According to HISS, a (0001) slab of CoFe₆ [R3̄m] (5.7 Å film) (remark: doubtful: the cells may be in different spin or electronic states, so their differences needn't come from the stated change) has a work function Φ of 4.21 eV.

At the r2SCAN+SOC level, a (110) slab of Zn₄Cu₂Y₃ [C2/m] (7.9 Å film) shows a work function Φ of 3.62 eV.

At the HSE06 level, a (010) slab of Y₅LaAs₆ [C2/m] (18.5 Å film) shows a work function Φ of 4.00 eV.

At the HISS level, a (100) slab of Al₂FeMn [I4̄m2] (3.6 Å film) (remark: doubtful) shows a work function Φ of 3.82 eV.

According to PBEsol, the (110) surface of ZrTiNbN3 [I4mm] (6.6 Å film) has a work function Φ of 2.66 eV.

According to PBEsol+SOC, a (112̄0) slab of FeTaB₄ [P6/mmm] (6.2 Å film) has a work function Φ of 4.91 eV.

At the PBEsol level, a (100) slab of Al₅Ni₂Zr [I4/mmm] (10.0 Å film) shows a work function Φ of 4.42 eV.

At the HSE06 level, a (101̄0) slab of AlY₆Te₂ [P6̄2m] (21.3 Å film) shows a work function Φ of 3.02 eV.

According to GAM, the (10-10) surface of Zr2PdAl3 [P63/mmc] (13.9 Å film) has a work function Φ of 3.69 eV.

At the PBEsol level, a (001) slab of Ga₂In₃Mg₄ [C2/m] (8.9 Å film) shows a work function Φ of 4.26 eV.

According to PBEsol, the (11-20) surface of Co4NiAl3 [R3m] (3.9 Å film) has a work function Φ of 4.28 eV.

According to HSE06, a neutral missing molybdenum atom (site 2 of 3) in a sheet of Mo₃NbS₈ (36-atom cell) has a work function Φ of 6.19 eV.